DFT results

compound  case  method  remark  result
SiH2Cl2 adsorbed on Mo(110)  -  optB88-vdW//rev-vdW-DF2  the same calculation in rev-vdW-DF2 missed its lab check on binding energies; some starts fell apart, so it may be short-lived  harmonic free energy of adsorption at 10 Pa (200 °C) -1.22 eV; harmonic free energy of adsorption at 10 Pa (300 °C) -0.97 eV; harmonic free energy of adsorption at 10 Pa (400 °C) -0.72 eV
β-Ga<sub>2</sub>O<sub>3</sub>  V<sub>Ga</sub>, charge -1, spin 1, on the Ga site with 4 O at a mean 1.84 Å, about C2h symmetry, nucleus: Ga with 4 O at 1.82 to 1.88 Å, 3.24 Å from the atom with the most spin, mean of 4 alike  DFT-HSE06  -  quadrupole coupling eQVzz/h of ⁶⁹Ga 15.5 MHz; field-gradient asymmetry η 0.59; net spin on the atom (in its Voronoi cell) -0.001 electrons